Formula  System  Functional  Remark  Result
freestanding (211)-oriented antipolar Pbca HfO₂ thin film with a thickness of 4 cation layers  indices in the a, b, c = 10.0, 5.2, 5.0 Å setting, adsorbate-free  r2SCAN+rVV10  this method missed its lab check  cation interlayer relaxation Δd_1,2 vs. bulk (counted from the surface inward, top and bottom averaged) 0.3 %; cation interlayer relaxation Δd_2,3 vs. bulk (counted from the surface inward, top and bottom averaged) 0.3 %
freestanding (111)-oriented ZrO₂ thin film 10 cation layers thick, cut from the ferroelectric orthorhombic Pca2_1 phase  c as the polar axis, unpassivated  r2SCAN+rVV10  this method missed its lab check  Δd_1,2/d_bulk (cation layers counted from the positive-polarization face) -0.5 %; Δd_2,3/d_bulk (cation layers counted from the positive-polarization face) 0.8 %; Δd_3,4/d_bulk (cation layers counted from the positive-polarization face) 0.7 %; Δd_4,5/d_bulk (cation layers counted from the positive-polarization face) 0.7 %; Δd_5,6/d_bulk (cation layers counted from the positive-polarization face) 0.7 %; Δd_6,7/d_bulk (cation layers counted from the positive-polarization face) 0.8 %
freestanding (010)-oriented antipolar Pbca Hf₀.₅Zr₀.₅O₂ thin film with a thickness of 5 cation layers  indexed with a = 10.0 Å, b = 5.2 Å, c = 5.1 Å, alternating Hf/Zr layers, no adsorbates  r2SCAN+rVV10  this method missed its lab check  bulk-referenced out-of-plane strain between cation planes 1 and 2 (labeled from the higher-vacuum-level side) -3.7 %; bulk-referenced out-of-plane strain between cation planes 2 and 3 (labeled from the higher-vacuum-level side) 0.3 %; bulk-referenced out-of-plane strain between cation planes 3 and 4 (labeled from the higher-vacuum-level side) 1.0 %; bulk-referenced out-of-plane strain between cation planes 4 and 5 (labeled from the higher-vacuum-level side) -2.7 %